DFT results

According to DFT (r2SCAN), the hafnium–nitrogen complex (HfLa–NO) in hexagonal La2O3 [P-3m1, no. 164] (-2 charge state, on the oxygen site with 4 lanthanum neighbors between 2.37 and 2.45 Å) (remark: such values missed their lab check, which had only other elements) has an initial-state ΔBE(La 3d) vs. defect-free crystal (single atom at r = 3.0 Å from defect center) of -0.20 eV, an initial-state chemical shift of the La 3d binding energy with respect to the defect-free host, averaged over 2 atoms located 3.2 Å from the center of the defect of -0.36 eV, an initial-state ΔBE(La 3d) vs. defect-free crystal (single atom at r = 3.6 Å from defect center) of -0.09 eV, an initial-state ΔBE(La 3d) vs. defect-free crystal (single atom at r = 4.0 Å from defect center) of -0.24 eV, an initial-state chemical shift of the La 3d binding energy with respect to the defect-free host, averaged over 2 atoms located 5.1 Å from the center of the defect of -0.39 eV and an initial-state chemical shift of the La 3d binding energy with respect to the defect-free host, averaged over 2 atoms located 5.4 Å from the center of the defect of -0.42 eV.